rhombohedral SrSnHfZrO6 [R3m], -1% (0001) biaxial strain; PBE; energy relative to the unstrained cell: 2.657 meV/atom; mean in-plane stress, positive in tension: -2.721 GPa
HfGeO4 [I41/a], +1.5% uniaxial strain along [110]; SevenNet-0 (machine-learned potential); energy relative to the unstrained cell: 1.619 meV/atom; uniaxial stress, positive in tension: 3.278 GPa
trigonal Hg2SSe [P3m1], -2% (0001) biaxial strain; WC; energy relative to the unstrained cell: 5.383 meV/atom; mean in-plane stress, positive in tension: -1.555 GPa
monoclinic In3Ga2As2Sb3 [Cm], uniaxially strained by +0.75% along [100]; SevenNet-l3i5 (machine-learned potential); energy relative to the unstrained cell: 0.282 meV/atom; uniaxial stress, positive in tension: 0.389 GPa
monoclinic NiAl2 [C2/m], -1.5% (001) biaxial strain; PET-OMat-S (machine-learned potential); energy relative to the unstrained cell: 3.570 meV/atom; mean in-plane stress, positive in tension: -2.908 GPa
rhombohedral BaTiO3, uniaxially strained by -1.5% along [0001]; vdW-DF-cx; energy relative to the unstrained cell: 2.308 meV/atom; uniaxial stress, positive in tension: -3.900 GPa
rutile-type ZrO2, +3.6% biaxial strain in (001), no Poisson relaxation; PBEsol; energy relative to the unstrained cell: 39.22 meV/atom; mean in-plane stress, positive in tension: 12.89 GPa
Sn4Ge4SeTe7 [Cm], -1.5% biaxial strain in the (100) plane; r2SCAN; energy relative to the unstrained cell: 2.795 meV/atom; mean in-plane stress, positive in tension: -0.970 GPa
orthorhombic Sr2CaF6 [Immm], +3.6% biaxial strain in (001), no Poisson relaxation; PET-MAD-S 1.6 (machine-learned potential); energy relative to the unstrained cell: 19.83 meV/atom; mean in-plane stress, positive in tension: 5.354 GPa
hexagonal LaCeBr6 [P-6], uniaxially strained by +1% along [11-20]; PET-OMat-S (machine-learned potential); energy relative to the unstrained cell: 0.193 meV/atom; uniaxial stress, positive in tension: 0.185 GPa
orthorhombic Ga3AlSb3As [Amm2], +2.4% (001) biaxial strain; PBE; energy relative to the unstrained cell: 7.427 meV/atom; mean in-plane stress, positive in tension: 1.785 GPa
orthorhombic TaNbW2S8 [Pmm2], +4.5% (010) biaxial strain; PBE+D3(BJ); energy relative to the unstrained cell: 56.75 meV/atom; mean in-plane stress, positive in tension: 10.49 GPa
orthorhombic NiSi [Pnma], sheared by +1.12% between the [100] and [010] axes; PET-OMat-S (machine-learned potential); energy relative to the unstrained cell: 0.554 meV/atom; shear stress: 1.319 GPa
hexagonal Ge3Si [P-6m2], uniaxially strained by -1% along [0001]; PET-OMAD-S (machine-learned potential); energy relative to the unstrained cell: 0.887 meV/atom; uniaxial stress, positive in tension: -1.349 GPa
rhombohedral Zr5Al2C3 [R-3m], -4.5% (0001) biaxial strain; SevenNet-l3i5 (machine-learned potential); energy relative to the unstrained cell: 63.53 meV/atom; mean in-plane stress, positive in tension: -14.79 GPa
BiSbSe3, sheet, +1.2% biaxial strain in its plane; WC (remark: doubtful: it includes the strain energy of another functional's geometry); energy relative to the unstrained cell: 2.030 meV/atom
MgHfSi2O7 [C2], +1.5% uniaxial strain along [010]; PBE; energy relative to the unstrained cell: 1.239 meV/atom; uniaxial stress, positive in tension: 2.433 GPa
β-Lu2Si2O7, uniaxially strained by -2.4% along [100]; PBEsol; energy relative to the unstrained cell: 5.118 meV/atom; uniaxial stress, positive in tension: -5.198 GPa
trigonal ScAl3O6 [P-3m1], -3% (0001) biaxial strain; PET-MAD-S 1.6 (machine-learned potential); energy relative to the unstrained cell: 27.77 meV/atom; mean in-plane stress, positive in tension: -16.29 GPa
8H-SiC [P6_3mc], -1% (0001) biaxial strain; GFN1-xTB (tight binding); energy relative to the unstrained cell: 3.536 meV/atom; mean in-plane stress, positive in tension: -5.096 GPa
Pt3PdSi2 [Amm2], +1% biaxial strain in the (010) plane; MACE-MPA-0 (machine-learned potential); energy relative to the unstrained cell: 1.446 meV/atom; mean in-plane stress, positive in tension: 1.572 GPa
orthorhombic PbHfS3 [Pnma], uniaxially strained by -0.5% along [010]; PBEsol; energy relative to the unstrained cell: 0.194 meV/atom; uniaxial stress, positive in tension: -0.508 GPa
trigonal TiMo2N3 [P-3m1], sheared by +2.25% between the [0001] and [11-20] axes; PET-OMat-S (machine-learned potential); energy relative to the unstrained cell: 3.717 meV/atom; shear stress: 5.264 GPa
rhombohedral InGa4AlP6 [R3], +2% biaxial strain in (0001), no Poisson relaxation; PBEsol; energy relative to the unstrained cell: 9.984 meV/atom; mean in-plane stress, positive in tension: 3.669 GPa